Calculations on the reaction MoF6 → MoF5* + F* on Al<sub>2</sub>O<sub>3</sub> (amorphous, bare surface) (1.11 nm² cell) with r²SCAN+rVV10 (remark: not checked against measurements; one patch of a glass that a learned potential made) yield an energy of the adsorbed products relative to the separated reactants of -2.58 eV.
Calculations on the reaction BH2Cl* → BH2* + Cl* on Ir(111) with r²SCAN+rVV10//rev-vdW-DF2 (remark: not checked against measurements) yield a reaction energy E<sub>rxn</sub>, non-interacting separate adsorbates of -0.38 eV.
Calculations on the reaction Hf-N + HF → Hf-F + H-N of one molecule with one Hf-N bond in amorphous phase of Hf<sub>2</sub>Si<sub>2</sub>O<sub>5</sub>N<sub>2</sub> (at one 2.21 Å bond picked for a low transition state, with the attacked Hf bonded to 3 O and 4 N, and the leaving N to 2 Si and 2 Hf at angles of 94°, 94° and 142° to the bond) with rev-vdW-DF2 on r²SCAN+rVV10 geometries (remark: the same calculation in r2SCAN+rVV10 missed its lab check on reaction energies; a learned potential made the glass; other bonds change too; the search is unsure in glasses with a metal; the molecule splits at another bond first; the attacked bond doesn't fully break) yield a reaction energy relative to the gas-phase molecule and the pristine glass (negative = exothermic) of -1.16 eV.
With RPBE//rev-vdW-DF2, we obtain for H atom transfer from adsorbed CH<sub>3</sub>CH to the Si-terminated C54-TiSi<sub>2</sub>(111) surface, leaving CH<sub>3</sub>C* (remark: not checked against measurements) a reaction energy E<sub>rxn</sub>, non-interacting separate adsorbates of 0.27 eV.